DFT results

orthorhombic NbRhSi (Pnma) by r2SCAN+SOC → density of states within about 0.4 eV of the Fermi level 0.372 states/eV per atom
tetragonal MgPd2Cu (P4/mmm), neutral vacant Mg site, 32-atom cell by PBEsol → density of states within about 0.4 eV of the Fermi level 0.330 states/eV per atom
orthorhombic TaNb3Mo4 (Pmmm) by PBEsol → density of states within about 0.4 eV of the Fermi level 0.689 states/eV per atom
Mn3Pt12Ga (P4/mmm), Ir substituting for Pt (site 3 of 5), 8.33% Ir by r²SCAN → density of states within about 0.4 eV of the Fermi level 0.629 states/eV per atom, spin polarisation near the Fermi level 19.28 %, net spin moment of the cell 12.93 μB, largest spin moment on one atom 3.993 μB
monoclinic Sc2Zr2Fe2SiGe3 (Cm) by LDA → density of states within about 0.4 eV of the Fermi level 0.728 states/eV per atom
monoclinic In2GaSbP2 (C2/m) by LDA → density of states within about 0.4 eV of the Fermi level 0.442 states/eV per atom
A15 Cr3Ru by r2SCAN-L → density of states within about 0.4 eV of the Fermi level 1.321 states/eV per atom
V3Ag2SbS6 (P-62m), neutral V vacancy, 36-atom cell by r²SCAN → density of states within about 0.4 eV of the Fermi level 0.500 states/eV per atom